First-principles data

Calculations on Mg on B's site next to Mg on B's site in BN (space group F-43m) (in its lowest form at each charge) with HSE06 hybrid DFT (remark: the pair may not be bound; not checked against measurements) yield an ε(-1/-2) − E_VBM at ΔV/V = -1.5% (hydrostatic) of 1.911 eV, an ε(-1/-2) − E_VBM at ΔV/V = +1.5% (hydrostatic) of 1.856 eV, a charge transition level ε(-1/-2) relative to the VBM at -2% biaxial strain in the (001) plane, most favorable defect orientation of 1.891 eV, a charge transition level ε(-1/-2) relative to the VBM at +2% biaxial strain in the (001) plane, most favorable defect orientation of 1.671 eV, a CTL (-1/-2) from the valence band edge at -1% strain, [110] uniaxial loading, most favourable orientation of 1.915 eV and a CTL (-1/-2) from the valence band edge at +1% strain, [110] uniaxial loading, most favourable orientation of 1.865 eV.
With HSE06 hybrid DFT, we obtain for a N-on-O antisite neighboring an O vacancy (NO–VO) in disilicon dinitride oxide (space group #36) (ground-state configuration in each charge state) (remark: the supercell may bias an open shell's anisotropy; its two charges lie on unlike sites or axes; not checked against measurements) an ε(+1/0) − E_VBM at ΔV/V = -1.5% (hydrostatic) of 1.719 eV, a defect level E(+1/0) − E_v, (001) biaxial strain of -2% of 1.422 eV and a (+1/0) charge transition level above the VBM at -1% strain under uniaxial stress along [100] of 1.729 eV.
With HSE06 hybrid DFT, we obtain for a Ga dopant on a Sn site neighboring a Sb dopant on a Sn site (GaSn–SbSn) in rutile tin(IV) oxide (space group #136) (ground-state configuration in each charge state) (remark: the pair may not be bound; the supercell may bias an open shell's anisotropy; its two charges lie on unlike sites or axes; a charge isn't stable at this strain; not checked against measurements) an ε(+2/+1) − E_VBM at ΔV/V = -1.5% (hydrostatic) of -0.015 eV and a defect level E(+2/+1) − E_v, (001) biaxial strain of -2% of -0.026 eV.
With HSE06 hybrid DFT, we obtain for a N dopant on a C site neighboring a S dopant on a C site (NC–SC) in 4H-carborundum (space group #186) (ground-state configuration in each charge state) (remark: the pair may not be bound; its two charges lie on unlike sites or axes; not checked against measurements) an ε(+2/+1) − E_VBM at ΔV/V = -1.5% (hydrostatic) of 2.040 eV, an ε(+2/+1) − E_VBM at ΔV/V = +1.5% (hydrostatic) of 1.980 eV, a defect level E(+2/+1) − E_v, (001) biaxial strain of -2% of 2.079 eV, a defect level E(+2/+1) − E_v, (001) biaxial strain of +2% of 1.502 eV, a CTL (+2/+1) from the valence band edge at -1% strain, [100] uniaxial loading, most favourable orientation of 1.941 eV and a CTL (+2/+1) from the valence band edge at +1% strain, [100] uniaxial loading, most favourable orientation of 1.883 eV.
With HSE06 hybrid DFT, we obtain for a Fe dopant on a Hf site (FeHf) in hafnon (hafnium(IV) silicate) (ground-state configuration in each charge state) (remark: the spin is unsure; the supercell may bias an open shell's anisotropy; not checked against measurements) an ε(0/-1) − E_VBM at ΔV/V = -1.5% (hydrostatic) of 0.632 eV, an ε(0/-1) − E_VBM at ΔV/V = +1.5% (hydrostatic) of 0.655 eV, a defect level E(0/-1) − E_v, (001) biaxial strain of -2% of 0.643 eV, a defect level E(0/-1) − E_v, (001) biaxial strain of +2% of 0.642 eV, a CTL (0/-1) from the valence band edge at -1% strain, [100] uniaxial loading, most favourable orientation of 0.654 eV and a CTL (0/-1) from the valence band edge at +1% strain, [100] uniaxial loading, most favourable orientation of 0.655 eV.
Calculations on a N substitutional neighboring a Sn substitutional (NGe–SnGe) in germanium (ground-state configuration in each charge state) with HSE06 hybrid DFT yield an ε(0/-1) − E_VBM at ΔV/V = -1.5% (hydrostatic) of 0.483 eV, an ε(0/-1) − E_VBM at ΔV/V = +1.5% (hydrostatic) of 0.441 eV, a charge transition level ε(0/-1) relative to the VBM at +2% biaxial strain in the (001) plane, most favorable defect orientation of 0.186 eV, a CTL (0/-1) from the valence band edge at -1% strain, [110] uniaxial loading, most favourable orientation of 0.337 eV and a CTL (0/-1) from the valence band edge at +1% strain, [110] uniaxial loading, most favourable orientation of 0.332 eV.
Calculations on a C dopant on an O site neighboring a S dopant on an O site (CO–SO) in monoclinic hafnium(IV) oxide (ground-state configuration in each charge state) with HSE06 hybrid DFT (remark: its two charges lie on unlike sites or axes; not checked against measurements) yield an ε(0/-2) − E_VBM at ΔV/V = -1.5% (hydrostatic) of 3.901 eV, an ε(0/-2) − E_VBM at ΔV/V = +1.5% (hydrostatic) of 3.801 eV, a defect level E(0/-2) − E_v, (001) biaxial strain of -2% of 4.070 eV, a defect level E(0/-2) − E_v, (001) biaxial strain of +2% of 3.670 eV, a (0/-2) charge transition level above the VBM at -1% strain under uniaxial stress along [100] of 3.900 eV and a (0/-2) charge transition level above the VBM at +1% strain under uniaxial stress along [100] of 3.782 eV.
Calculations on a Hf dopant on an Al site neighboring a Mg dopant on an Al site (HfAl–MgAl) in θ-aluminum(III) oxide (ground-state configuration in each charge state) with HSE06 hybrid DFT (remark: the supercell may bias an open shell's anisotropy; its two charges lie on unlike sites or axes; not checked against measurements) yield an ε(0/-1) − E_VBM at ΔV/V = -1.5% (hydrostatic) of 6.180 eV, an ε(0/-1) − E_VBM at ΔV/V = +1.5% (hydrostatic) of 6.132 eV, a defect level E(0/-1) − E_v, (001) biaxial strain of -2% of 6.356 eV, a defect level E(0/-1) − E_v, (001) biaxial strain of +2% of 5.963 eV, a (0/-1) charge transition level above the VBM at -1% strain under uniaxial stress along [100] of 6.180 eV and a (0/-1) charge transition level above the VBM at +1% strain under uniaxial stress along [100] of 6.134 eV.
Calculations on an Al substitutional neighboring the C self-interstitial (Al_C–Cᵢ) in carbon (space group #227) (ground-state configuration in each charge state) with HSE06 hybrid DFT (remark: the spin is unsure) yield an ε(-1/-2) − E_VBM at ΔV/V = -1.5% (hydrostatic) of 3.981 eV, an ε(-1/-2) − E_VBM at ΔV/V = +1.5% (hydrostatic) of 3.975 eV, a charge transition level ε(-1/-2) relative to the VBM at -2% biaxial strain in the (001) plane, most favorable defect orientation of 3.717 eV, a charge transition level ε(-1/-2) relative to the VBM at +2% biaxial strain in the (001) plane, most favorable defect orientation of 3.694 eV, a CTL (-1/-2) from the valence band edge at -1% strain, [110] uniaxial loading, most favourable orientation of 3.868 eV and a CTL (-1/-2) from the valence band edge at +1% strain, [110] uniaxial loading, most favourable orientation of 3.893 eV.